Relaxed structures from a DFT study of Co substituting for Ru at the Σ5 (210)[001] symmetric tilt grain boundary in CsCl-type RuAl

They can include metastable forms and reference structures, such as a clean host or a free molecule. Learned potentials proposed many of the starting structures, and made any amorphous part.

A periodic cell (Al102CoRu101, net moment 0.5 μB), relaxed in r2SCAN with the first 36 atoms held:
204
Lattice="8.9491 0 0 0 13.3405 0 0 0 23.1187" pbc="T T T"
Al 1.492 8.792 0.239
Al 4.475 8.792 0.239
Al 7.458 8.792 0.239
Ru 0 10.866 0.193
Ru 2.983 10.866 0.193
Ru 5.966 10.866 0.193
Al 1.492 2.019 0.323
Al 4.475 2.019 0.323
Al 7.458 2.019 0.323
Ru 0 4.009 0.529
Ru 2.983 4.009 0.529
Ru 5.966 4.009 0.529
Al 1.492 5.805 1.626
Al 4.475 5.805 1.626
Al 7.458 5.805 1.626
Al 1.492 12.457 1.63
Al 4.475 12.457 1.63
Al 7.458 12.457 1.63
Ru 0 7.885 1.984
Ru 2.983 7.885 1.984
Ru 5.966 7.885 1.984
Al 1.492 3.628 21.249
Al 4.475 3.628 21.249
Al 7.458 3.628 21.249
Ru 0 8.159 21.508
Ru 2.983 8.159 21.508
Ru 5.966 8.159 21.508
Ru 0 1.497 21.608
Ru 2.983 1.497 21.608
Ru 5.966 1.497 21.608
Al 1.492 12.789 22.153
Al 4.475 12.789 22.153
Al 7.458 12.789 22.153
Ru 1.492 6.187 22.344
Ru 4.475 6.187 22.344
Ru 7.458 6.187 22.344
Ru 0 1.167 2.053
Ru 2.983 1.167 2.054
Ru 5.967 1.167 2.054
Al 1.491 3.217 2.716
Al 4.475 3.217 2.716
Al 7.458 3.217 2.716
Al 1.492 9.86 2.739
Al 4.475 9.859 2.741
Al 7.458 9.86 2.739
Ru 0 5.166 3.466
Ru 2.983 5.166 3.467
Ru 5.966 5.166 3.467
Ru 0 11.795 3.463
Ru 2.984 11.796 3.464
Ru 5.966 11.796 3.464
Al 1.491 0.489 4.099
Al 4.475 0.491 4.097
Al 7.459 0.489 4.099
Al 1.492 7.199 4.061
Al 4.475 7.201 4.061
Al 7.458 7.199 4.061
Ru 0.001 2.486 4.71
Ru 2.983 2.487 4.71
Ru 5.966 2.486 4.71
Ru 0.001 9.167 4.724
Ru 2.982 9.167 4.726
Ru 5.968 9.167 4.726
Al 1.49 4.457 5.452
Al 4.475 4.457 5.452
Al 7.459 4.457 5.452
Al 1.492 11.108 5.522
Al 4.475 11.105 5.525
Al 7.458 11.108 5.522
Ru 0 6.504 6.055
Ru 2.983 6.505 6.056
Ru 5.966 6.505 6.056
Ru 0.001 13.128 6.087
Ru 2.985 13.129 6.082
Ru 5.966 13.128 6.082
Al 1.492 1.812 6.706
Al 4.475 1.813 6.708
Al 7.458 1.812 6.706
Al 1.489 8.492 6.708
Al 4.475 8.493 6.708
Al 7.46 8.492 6.708
Ru 0 3.786 7.441
Ru 2.983 3.792 7.44
Ru 5.966 3.792 7.44
Ru 0 10.404 7.566
Ru 2.979 10.396 7.557
Ru 5.97 10.396 7.557
Al 1.49 5.818 7.968
Al 4.475 5.821 7.969
Al 7.459 5.818 7.968
Al 1.486 12.467 8.042
Al 4.475 12.472 8.047
Al 7.464 12.468 8.042
Ru 0.001 1.133 8.742
Ru 2.979 1.151 8.73
Ru 5.97 1.151 8.73
Ru 0 7.785 8.815
Ru 2.98 7.786 8.816
Ru 5.968 7.786 8.815
Al 1.491 3.068 9.459
Al 4.475 3.069 9.458
Al 7.458 3.068 9.459
Al 1.479 9.72 9.673
Al 4.475 9.711 9.688
Al 7.47 9.72 9.673
Ru 0.001 5.168 9.947
Ru 2.983 5.171 9.945
Ru 5.967 5.171 9.945
Co 0 11.835 9.987
Ru 2.948 11.838 10.062
Ru 6.002 11.838 10.062
Al 1.483 0.532 10.6
Al 4.475 0.538 10.596
Al 7.467 0.532 10.6
Ru 1.486 7.138 10.792
Ru 4.474 7.136 10.79
Ru 7.463 7.138 10.792
Ru 0 2.46 11.737
Ru 2.983 2.469 11.747
Ru 5.966 2.469 11.746
Al 1.493 4.54 11.797
Al 4.475 4.539 11.796
Al 7.457 4.54 11.797
Al 1.421 11.344 11.854
Al 4.475 11.324 11.871
Al 7.528 11.344 11.855
Ru 0 9.326 12.068
Ru 2.966 9.355 12.064
Ru 5.982 9.355 12.064
Al 1.486 0.893 13.191
Al 4.475 0.887 13.188
Al 7.462 0.892 13.191
Al 1.496 7.543 13.184
Al 7.453 7.543 13.184
Al 4.475 7.561 13.174
Ru 0 5.464 13.535
Ru 2.985 5.465 13.535
Ru 5.964 5.465 13.536
Ru 0 12.179 13.644
Ru 2.97 12.181 13.576
Ru 5.979 12.181 13.576
Al 1.493 3.487 14.299
Al 4.475 3.486 14.296
Al 7.457 3.488 14.299
Al 1.502 10.13 14.26
Al 4.475 10.139 14.259
Al 7.447 10.13 14.26
Ru 0 1.547 15.027
Ru 2.984 1.548 15.021
Ru 5.965 1.548 15.021
Ru 0 8.186 15.019
Ru 2.986 8.184 15.019
Ru 5.964 8.184 15.019
Al 1.492 6.147 15.612
Al 4.475 6.146 15.61
Al 7.458 6.147 15.612
Al 4.475 12.846 15.635
Al 1.502 12.852 15.657
Al 7.447 12.852 15.657
Ru 0.001 4.177 16.279
Ru 2.984 4.178 16.28
Ru 5.966 4.178 16.28
Ru 0 10.851 16.261
Ru 2.985 10.856 16.258
Ru 5.965 10.856 16.258
Al 1.494 8.886 17.006
Al 4.475 8.886 17.007
Al 7.456 8.886 17.006
Al 1.493 2.235 17.082
Al 4.475 2.237 17.08
Al 7.456 2.235 17.082
Ru 0 0.209 17.636
Ru 2.986 0.21 17.635
Ru 5.962 0.21 17.635
Ru 0.001 6.84 17.607
Ru 2.984 6.838 17.608
Ru 5.966 6.839 17.608
Al 1.492 4.849 18.26
Al 4.475 4.849 18.26
Al 7.459 4.849 18.26
Al 1.492 11.524 18.255
Al 4.475 11.524 18.255
Al 7.458 11.524 18.255
Ru 0.001 9.546 18.996
Ru 2.984 9.547 18.996
Ru 5.966 9.547 18.996
Ru 0.001 2.944 19.111
Ru 2.984 2.945 19.112
Ru 5.967 2.945 19.111
Al 1.492 7.521 19.524
Al 4.475 7.522 19.524
Al 7.458 7.521 19.524
Al 1.492 0.86 19.595
Al 4.475 0.862 19.597
Al 7.457 0.86 19.595
Ru 0.001 12.175 20.283
Ru 2.984 12.174 20.283
Ru 5.966 12.174 20.283
Ru 0 5.555 20.361
Ru 2.983 5.555 20.362
Ru 5.966 5.555 20.362
Al 1.492 10.257 21.02
Al 4.475 10.257 21.02
Al 7.458 10.257 21.02

A periodic cell (Al102CoRu101, net moment 0.8 μB), relaxed in r2SCAN with the first 36 atoms held:
204
Lattice="8.9491 0 0 0 13.3405 0 0 0 23.1187" pbc="T T T"
Al 1.492 8.792 0.239
Al 4.475 8.792 0.239
Al 7.458 8.792 0.239
Ru 0 10.866 0.193
Ru 2.983 10.866 0.193
Ru 5.966 10.866 0.193
Al 1.492 2.019 0.323
Al 4.475 2.019 0.323
Al 7.458 2.019 0.323
Ru 0 4.009 0.529
Ru 2.983 4.009 0.529
Ru 5.966 4.009 0.529
Al 1.492 5.805 1.626
Al 4.475 5.805 1.626
Al 7.458 5.805 1.626
Al 1.492 12.457 1.63
Al 4.475 12.457 1.63
Al 7.458 12.457 1.63
Ru 0 7.885 1.984
Ru 2.983 7.885 1.984
Ru 5.966 7.885 1.984
Al 1.492 3.628 21.249
Al 4.475 3.628 21.249
Al 7.458 3.628 21.249
Ru 0 8.159 21.508
Ru 2.983 8.159 21.508
Ru 5.966 8.159 21.508
Ru 0 1.497 21.608
Ru 2.983 1.497 21.608
Ru 5.966 1.497 21.608
Al 1.492 12.789 22.153
Al 4.475 12.789 22.153
Al 7.458 12.789 22.153
Ru 1.492 6.187 22.344
Ru 4.475 6.187 22.344
Ru 7.458 6.187 22.344
Ru 0 1.168 2.053
Ru 2.983 1.168 2.052
Ru 5.966 1.168 2.052
Al 1.492 3.221 2.714
Al 4.475 3.22 2.714
Al 7.458 3.22 2.714
Al 1.492 9.861 2.739
Al 4.475 9.861 2.738
Al 7.458 9.861 2.739
Ru 0 5.17 3.467
Ru 2.983 5.169 3.466
Ru 5.966 5.169 3.466
Ru 0.001 11.799 3.465
Ru 2.984 11.799 3.465
Ru 5.966 11.799 3.465
Al 1.492 0.494 4.097
Al 4.475 0.496 4.094
Al 7.457 0.494 4.097
Al 1.492 7.205 4.059
Al 4.475 7.205 4.059
Al 7.457 7.205 4.059
Ru 0 2.492 4.706
Ru 2.983 2.493 4.706
Ru 5.967 2.493 4.706
Ru 0.001 9.173 4.726
Ru 2.984 9.174 4.727
Ru 5.966 9.174 4.727
Al 1.492 4.464 5.45
Al 7.458 4.464 5.45
Al 4.475 4.464 5.45
Al 1.493 11.113 5.526
Al 4.475 11.112 5.528
Al 7.457 11.113 5.526
Ru 0 6.512 6.053
Ru 2.983 6.511 6.053
Ru 5.965 6.511 6.053
Ru 0.001 13.135 6.081
Ru 2.989 13.136 6.081
Ru 5.962 13.136 6.081
Al 1.493 1.823 6.699
Al 4.475 1.826 6.699
Al 7.457 1.823 6.699
Al 1.495 8.498 6.706
Al 4.475 8.499 6.709
Al 7.455 8.498 6.706
Ru 0 3.802 7.437
Ru 2.983 3.803 7.438
Ru 5.967 3.803 7.438
Ru 0 10.394 7.558
Ru 2.984 10.403 7.563
Ru 5.965 10.403 7.563
Al 1.492 5.832 7.967
Al 4.475 5.83 7.967
Al 7.458 5.832 7.967
Al 1.508 12.487 8.034
Al 7.442 12.487 8.034
Al 4.475 12.478 8.062
Ru 0.001 1.169 8.719
Ru 2.986 1.173 8.725
Ru 5.965 1.173 8.725
Ru 0 7.799 8.81
Ru 2.984 7.795 8.816
Ru 5.965 7.795 8.816
Al 1.493 3.088 9.457
Al 4.475 3.09 9.46
Al 7.458 3.088 9.457
Al 1.501 9.718 9.711
Al 4.475 9.729 9.707
Al 7.448 9.718 9.711
Ru 0.001 5.181 9.945
Ru 2.984 5.186 9.947
Ru 5.967 5.186 9.947
Ru 0.001 11.845 10.01
Ru 2.969 11.851 10.084
Ru 5.981 11.851 10.084
Al 1.489 0.564 10.586
Al 4.475 0.556 10.591
Al 7.462 0.564 10.586
Ru 1.483 7.149 10.793
Ru 7.465 7.149 10.792
Ru 4.475 7.153 10.794
Ru 0 2.469 11.76
Ru 2.982 2.477 11.762
Ru 5.967 2.477 11.761
Al 4.475 4.548 11.796
Al 1.493 4.55 11.796
Al 7.457 4.551 11.796
Al 4.475 11.337 11.9
Al 1.417 11.368 11.912
Al 7.533 11.368 11.913
Ru 0 9.338 12.093
Ru 2.966 9.37 12.099
Ru 5.983 9.37 12.1
Al 1.473 0.86 13.184
Al 4.475 0.874 13.187
Al 7.475 0.86 13.183
Al 1.501 7.541 13.188
Al 7.449 7.541 13.188
Al 4.475 7.558 13.182
Ru 0.001 5.46 13.538
Ru 2.986 5.46 13.539
Ru 5.964 5.46 13.539
Ru 2.947 12.176 13.605
Ru 6.003 12.176 13.605
Co 0 12.149 13.72
Al 1.493 3.471 14.283
Al 4.475 3.469 14.288
Al 7.457 3.471 14.283
Al 1.492 10.122 14.282
Al 4.475 10.126 14.278
Al 7.458 10.122 14.282
Ru 0 1.52 15.014
Ru 2.976 1.531 15.014
Ru 5.973 1.531 15.014
Ru 0 8.181 15.022
Ru 2.985 8.174 15.03
Ru 5.964 8.174 15.03
Al 1.49 6.136 15.614
Al 4.475 6.135 15.613
Al 7.46 6.136 15.614
Al 1.491 12.839 15.67
Al 4.475 12.843 15.654
Al 7.458 12.838 15.67
Ru 0.001 4.161 16.272
Ru 2.983 4.167 16.274
Ru 5.967 4.167 16.274
Ru 0 10.842 16.267
Ru 2.98 10.85 16.266
Ru 5.97 10.85 16.266
Al 1.495 8.873 17.014
Al 4.475 8.881 17.015
Al 7.455 8.873 17.014
Al 1.495 2.226 17.078
Al 4.475 2.227 17.072
Al 7.455 2.226 17.079
Ru 0 0.205 17.635
Ru 2.986 0.204 17.64
Ru 5.963 0.204 17.64
Ru 0.001 6.828 17.609
Ru 2.984 6.829 17.61
Ru 5.966 6.829 17.61
Al 1.492 4.84 18.256
Al 4.475 4.839 18.257
Al 7.459 4.84 18.256
Al 1.494 11.521 18.264
Al 4.475 11.516 18.26
Al 7.456 11.521 18.264
Ru 0 9.539 19.006
Ru 2.981 9.541 19.003
Ru 5.969 9.541 19.003
Ru 0.001 2.94 19.11
Ru 2.984 2.94 19.11
Ru 5.966 2.94 19.11
Al 1.492 7.514 19.524
Al 4.475 7.516 19.525
Al 7.458 7.513 19.524
Al 1.491 0.858 19.597
Al 4.475 0.859 19.599
Al 7.458 0.858 19.597
Ru 0.001 12.171 20.286
Ru 2.984 12.173 20.286
Ru 5.966 12.173 20.286
Ru 0 5.552 20.362
Ru 2.983 5.551 20.363
Ru 5.967 5.551 20.363
Al 1.493 10.258 21.024
Al 4.475 10.256 21.021
Al 7.457 10.258 21.024

A periodic cell (Al102CoRu101, net moment 2.6 μB), relaxed in r2SCAN with the first 36 atoms held:
204
Lattice="8.9491 0 0 0 13.3405 0 0 0 23.1187" pbc="T T T"
Al 1.492 8.792 0.239
Al 4.475 8.792 0.239
Al 7.458 8.792 0.239
Ru 0 10.866 0.193
Ru 2.983 10.866 0.193
Ru 5.966 10.866 0.193
Al 1.492 2.019 0.323
Al 4.475 2.019 0.323
Al 7.458 2.019 0.323
Ru 0 4.009 0.529
Ru 2.983 4.009 0.529
Ru 5.966 4.009 0.529
Al 1.492 5.805 1.626
Al 4.475 5.805 1.626
Al 7.458 5.805 1.626
Al 1.492 12.457 1.63
Al 4.475 12.457 1.63
Al 7.458 12.457 1.63
Ru 0 7.885 1.984
Ru 2.983 7.885 1.984
Ru 5.966 7.885 1.984
Al 1.492 3.628 21.249
Al 4.475 3.628 21.249
Al 7.458 3.628 21.249
Ru 0 8.159 21.508
Ru 2.983 8.159 21.508
Ru 5.966 8.159 21.508
Ru 0 1.497 21.608
Ru 2.983 1.497 21.608
Ru 5.966 1.497 21.608
Al 1.492 12.789 22.153
Al 4.475 12.789 22.153
Al 7.458 12.789 22.153
Ru 1.492 6.187 22.344
Ru 4.475 6.187 22.344
Ru 7.458 6.187 22.344
Ru 0.001 1.172 2.055
Ru 2.983 1.172 2.055
Ru 5.966 1.172 2.055
Al 1.492 3.224 2.718
Al 4.473 3.224 2.717
Al 7.459 3.224 2.717
Al 1.492 9.861 2.741
Al 4.476 9.857 2.749
Al 7.457 9.857 2.749
Ru 0 5.176 3.473
Ru 2.984 5.176 3.472
Ru 5.966 5.175 3.472
Ru 0 11.801 3.461
Ru 2.984 11.801 3.461
Ru 5.966 11.802 3.463
Al 1.492 0.503 4.095
Al 4.473 0.502 4.095
Al 7.459 0.501 4.095
Al 1.492 7.207 4.065
Al 4.475 7.207 4.07
Al 7.458 7.207 4.07
Ru -0.001 2.503 4.715
Ru 2.984 2.503 4.715
Ru 5.967 2.501 4.712
Ru 0.006 9.173 4.735
Ru 2.978 9.173 4.735
Ru 5.966 9.171 4.74
Al 1.492 4.472 5.463
Al 4.471 4.475 5.46
Al 7.462 4.476 5.46
Al 1.492 11.126 5.514
Al 4.475 11.123 5.512
Al 7.458 11.123 5.512
Ru 0.007 6.519 6.071
Ru 2.976 6.519 6.071
Ru 5.966 6.519 6.077
Ru 5.966 13.147 6.077
Ru 0 13.151 6.077
Ru 2.984 13.151 6.076
Al 1.492 1.836 6.707
Al 4.472 1.834 6.708
Al 7.461 1.833 6.708
Al 4.445 8.505 6.725
Al 7.487 8.505 6.725
Al 1.492 8.512 6.753
Ru 5.966 3.812 7.446
Ru 0.003 3.814 7.453
Ru 2.98 3.814 7.452
Ru 2.989 10.441 7.53
Ru 5.966 10.405 7.541
Ru 8.943 10.441 7.53
Al 4.451 5.832 7.986
Al 7.482 5.832 7.986
Al 1.492 5.855 8.009
Al 1.492 12.492 8.037
Al 4.482 12.498 8.039
Al 7.45 12.498 8.039
Ru 0.005 1.169 8.729
Ru 2.979 1.169 8.729
Ru 5.966 1.186 8.729
Ru 5.966 7.793 8.783
Ru 3.002 7.812 8.884
Ru 8.93 7.813 8.883
Al 1.492 3.095 9.472
Al 4.434 3.084 9.465
Al 7.498 3.084 9.465
Al 4.488 9.736 9.65
Al 7.444 9.736 9.65
Al 1.492 9.756 9.595
Ru 5.967 5.115 9.928
Ru 0.017 5.21 9.998
Ru 2.967 5.21 9.998
Ru 2.985 11.849 10.052
Ru 8.947 11.849 10.052
Ru 5.966 11.85 10.055
Al 1.492 0.544 10.598
Al 4.476 0.55 10.592
Al 7.457 0.549 10.592
Ru 4.62 7.12 10.796
Ru 7.311 7.119 10.797
Co 1.491 7.17 10.773
Ru -0.001 2.444 11.762
Ru 2.983 2.444 11.762
Ru 5.966 2.462 11.759
Al 1.492 4.505 11.819
Al 4.471 4.519 11.798
Al 7.462 4.519 11.798
Ru 0.001 9.239 11.921
Ru 2.982 9.24 11.924
Al 1.491 11.269 11.866
Al 4.467 11.292 11.876
Al 7.465 11.291 11.876
Ru 5.966 9.313 12.073
Al 1.492 7.494 13.14
Al 1.491 0.852 13.192
Al 4.474 0.853 13.189
Al 7.457 0.853 13.188
Al 4.473 7.527 13.183
Al 7.459 7.527 13.183
Ru 2.985 5.43 13.547
Ru 8.947 5.43 13.546
Ru 5.966 5.458 13.516
Ru 0.006 12.134 13.601
Ru 2.976 12.134 13.601
Ru 5.966 12.143 13.6
Al 1.492 3.449 14.3
Al 4.483 3.456 14.291
Al 7.449 3.456 14.291
Al 1.492 10.092 14.261
Al 4.48 10.1 14.268
Al 7.452 10.1 14.268
Ru 2.984 1.517 15.022
Ru 5.966 1.519 15.02
Ru 8.947 1.517 15.022
Ru 0.008 8.158 14.997
Ru 2.975 8.158 14.997
Ru 5.966 8.16 15.019
Al 1.492 6.124 15.611
Al 4.475 6.125 15.611
Al 7.457 6.125 15.611
Al 1.491 12.826 15.655
Al 4.476 12.824 15.651
Al 7.456 12.824 15.651
Ru -0.001 4.155 16.275
Ru 2.985 4.155 16.276
Ru 5.966 4.159 16.274
Ru 0 10.832 16.255
Ru 2.983 10.832 16.255
Ru 5.966 10.833 16.265
Al 1.492 8.867 16.999
Al 4.47 8.866 17.001
Al 7.462 8.866 17.001
Al 1.492 2.217 17.079
Al 4.476 2.218 17.079
Al 7.457 2.218 17.079
Ru -0.001 0.194 17.636
Ru 2.983 0.194 17.636
Ru 5.966 0.194 17.635
Ru 0.001 6.826 17.604
Ru 2.983 6.826 17.604
Ru 5.966 6.823 17.605
Al 1.492 4.836 18.255
Al 4.473 4.836 18.256
Al 7.46 4.836 18.256
Al 1.492 11.51 18.253
Al 4.473 11.51 18.256
Al 7.459 11.511 18.256
Ru 0.001 9.536 18.993
Ru 2.983 9.536 18.993
Ru 5.967 9.536 18.994
Ru 0.001 2.935 19.109
Ru 2.983 2.934 19.109
Ru 5.967 2.936 19.11
Al 1.492 7.512 19.522
Al 4.475 7.512 19.522
Al 7.458 7.512 19.522
Al 1.491 0.852 19.596
Al 4.475 0.853 19.596
Al 7.458 0.853 19.596
Ru 0.001 12.168 20.284
Ru 2.983 12.168 20.284
Ru 5.966 12.169 20.284
Ru 5.966 5.55 20.362
Ru 0.001 5.55 20.36
Ru 2.983 5.55 20.36
Al 1.492 10.254 21.018
Al 4.475 10.253 21.018
Al 7.458 10.253 21.018

A slab (Al102CoRu101, net moment 3.6 μB), relaxed in r2SCAN with the first 36 atoms held:
204
Lattice="8.9491 0 0 0 13.3405 0 0 0 34.93" pbc="T T F"
Al 1.495 3.651 14.6
Al 4.478 3.651 14.6
Al 7.461 3.651 14.6
Ru 0.003 8.196 14.879
Ru 2.986 8.196 14.879
Ru 5.969 8.196 14.879
Ru 0.003 1.522 14.97
Ru 2.986 1.522 14.97
Ru 5.969 1.522 14.97
Al 1.495 12.817 15.51
Al 4.478 12.817 15.51
Al 7.461 12.817 15.51
Ru 1.495 6.225 15.707
Ru 4.478 6.225 15.707
Ru 7.461 6.225 15.707
Ru 0.003 10.901 16.637
Ru 2.986 10.901 16.637
Ru 5.969 10.901 16.637
Al 1.495 8.833 16.731
Al 4.478 8.833 16.731
Al 7.461 8.833 16.731
Al 1.495 2.046 16.805
Al 4.478 2.046 16.805
Al 7.461 2.046 16.805
Ru 0.003 4.036 16.999
Ru 2.986 4.036 16.999
Ru 5.969 4.036 16.999
Al 1.495 5.83 18.106
Al 4.478 5.83 18.106
Al 7.461 5.83 18.106
Al 1.495 12.474 18.094
Al 4.478 12.474 18.094
Al 7.461 12.474 18.094
Ru 0.003 7.904 18.471
Ru 2.986 7.904 18.471
Ru 5.969 7.904 18.471
Al 1.494 0.7 6.54
Al 4.478 0.7 6.54
Al 7.461 0.7 6.54
Al 1.495 7.336 6.501
Al 4.478 7.336 6.501
Al 7.461 7.336 6.501
Ru 0.003 5.449 7.019
Ru 2.986 5.449 7.019
Ru 5.969 5.449 7.019
Ru 0.003 12.149 7.021
Ru 2.986 12.149 7.021
Ru 5.969 12.149 7.021
Al 1.495 3.527 7.737
Al 4.478 3.527 7.737
Al 7.461 3.527 7.737
Al 1.495 10.204 7.706
Al 4.478 10.204 7.706
Al 7.461 10.204 7.706
Ru 0.003 1.567 8.327
Ru 2.986 1.567 8.327
Ru 5.969 1.567 8.327
Ru 0.003 8.225 8.272
Ru 2.986 8.225 8.272
Ru 5.969 8.225 8.272
Al 1.495 6.178 9.001
Al 4.478 6.178 9.001
Al 7.461 6.178 9.001
Al 1.495 12.86 9.025
Al 4.478 12.86 9.025
Al 7.461 12.86 9.025
Ru 0.003 4.186 9.703
Ru 2.986 4.186 9.703
Ru 5.969 4.186 9.703
Ru 0.003 10.868 9.674
Ru 2.986 10.868 9.674
Ru 5.969 10.868 9.674
Al 1.495 8.878 10.322
Al 4.478 8.878 10.322
Al 7.461 8.878 10.322
Al 1.495 2.233 10.421
Al 4.478 2.233 10.421
Al 7.461 2.233 10.421
Ru 0.004 0.225 11
Ru 2.986 0.225 11
Ru 5.97 0.225 11
Ru 0.004 6.863 10.974
Ru 2.987 6.863 10.974
Ru 5.97 6.863 10.974
Al 1.495 4.878 11.65
Al 4.478 4.878 11.65
Al 7.461 4.878 11.65
Al 1.495 11.549 11.64
Al 4.478 11.549 11.64
Al 7.461 11.549 11.64
Ru 0.004 9.561 12.336
Ru 2.986 9.561 12.336
Ru 5.97 9.561 12.336
Ru 0.004 2.964 12.469
Ru 2.987 2.963 12.469
Ru 5.97 2.963 12.469
Al 1.495 7.555 12.891
Al 4.478 7.555 12.891
Al 7.461 7.555 12.891
Al 1.495 0.893 12.957
Al 4.478 0.892 12.957
Al 7.461 0.893 12.957
Ru 0.003 12.207 13.645
Ru 2.986 12.207 13.645
Ru 5.969 12.207 13.645
Ru 0.004 5.592 13.729
Ru 2.986 5.592 13.73
Ru 5.97 5.592 13.73
Al 1.495 10.282 14.361
Al 4.478 10.282 14.361
Al 7.461 10.282 14.361
Ru 0.003 1.188 18.535
Ru 2.986 1.187 18.534
Ru 5.969 1.187 18.534
Al 1.496 3.239 19.198
Al 4.478 3.238 19.199
Al 7.46 3.239 19.198
Al 1.497 9.864 19.252
Al 4.478 9.865 19.25
Al 7.459 9.864 19.252
Ru 0.004 5.189 19.942
Ru 2.987 5.189 19.944
Ru 5.969 5.189 19.944
Ru 0.004 11.814 19.917
Ru 2.987 11.815 19.918
Ru 5.97 11.815 19.918
Al 1.496 0.502 20.579
Al 4.478 0.503 20.579
Al 7.46 0.502 20.579
Al 1.494 7.21 20.561
Al 4.478 7.209 20.561
Al 7.462 7.21 20.561
Ru 0.003 2.503 21.186
Ru 2.986 2.504 21.191
Ru 5.97 2.504 21.191
Ru 0.004 9.17 21.222
Ru 2.99 9.169 21.227
Ru 5.966 9.169 21.227
Al 1.496 4.488 21.913
Al 4.478 4.484 21.917
Al 7.46 4.488 21.913
Al 1.496 11.146 21.944
Al 4.478 11.146 21.945
Al 7.461 11.146 21.944
Ru 0.004 6.519 22.575
Ru 2.987 6.514 22.571
Ru 5.97 6.514 22.571
Ru 0.004 13.147 22.567
Ru 2.987 13.148 22.57
Ru 5.968 13.148 22.57
Al 1.497 1.822 23.187
Al 4.478 1.828 23.189
Al 7.459 1.822 23.187
Al 1.502 8.5 23.215
Al 4.478 8.491 23.237
Al 7.454 8.5 23.214
Ru 0.003 3.821 23.884
Ru 2.982 3.823 23.892
Ru 5.974 3.823 23.892
Ru 0.004 10.453 23.935
Ru 2.988 10.454 23.94
Ru 5.969 10.454 23.94
Al 1.491 5.828 24.504
Al 4.478 5.832 24.503
Al 7.466 5.828 24.503
Al 1.497 12.466 24.573
Al 4.478 12.468 24.575
Al 7.46 12.467 24.573
Ru 0.004 1.122 25.181
Ru 2.987 1.125 25.183
Ru 5.969 1.125 25.182
Ru 0.004 7.798 25.331
Ru 2.973 7.784 25.371
Ru 5.985 7.784 25.37
Al 1.479 3.081 25.833
Al 4.479 3.075 25.841
Al 7.478 3.079 25.832
Al 4.479 9.842 25.918
Al 1.492 9.866 25.911
Al 7.465 9.867 25.912
Co 0.003 5.088 26.399
Ru 2.974 5.124 26.48
Ru 5.983 5.123 26.478
Ru 0.005 11.897 26.661
Ru 2.996 11.894 26.668
Ru 5.963 11.894 26.668
Al 1.503 0.553 27.186
Al 4.479 0.577 27.2
Al 7.455 0.553 27.186
Ru 1.38 7.021 27.301
Ru 7.574 7.021 27.302
Ru 4.482 7.069 27.325
Ru 0.004 2.536 27.843
Ru 2.966 2.56 27.847
Ru 5.991 2.56 27.847
Ru 0.005 9.103 27.886
Ru 2.952 9.057 27.864
Ru 6.006 9.058 27.863
Al 1.427 4.506 28.324
Al 7.529 4.505 28.325
Al 4.48 4.477 28.367
Al 1.5 11.03 28.42
Al 4.479 10.974 28.411
Al 7.458 11.03 28.42
